Simulation summary

Within DFT-r2SCAN, Ba₄SnSiS₈ [#6] is found to have a lattice constant a of 6.906 Å, a lattice constant b of 6.913 Å, a lattice constant c of 8.908 Å, a density of 3.930 g/cm³, a mean distance to the nearest neighbour of 2.512 Å and a β of the conventional cell of 108.8 °.